{"formula": "amorphous InGaZnO4 cooled from the melt at 3 K/ps", "case": "O atom (bonded to 2 In and 2 Ga; 3.84 Å from the defect) at interstitial H (charge -1; as a hydroxyl; nearest metals Ga at 2.4 Å, Ga at 2.5 Å, Zn at 2.5 Å, Ga at 2.6 Å and In at 2.7 Å)", "xc": "LAK on r²SCAN geometries", "remark": "such values missed their lab check; a learned potential made the glass; metals trap two of the electrons, and in HSE06 such forms are almost never as stable as charge +1; includes a lasting rearrangement of the glass", "oxygen-17 quadrupolar coupling C_Q [MHz]": -3.31}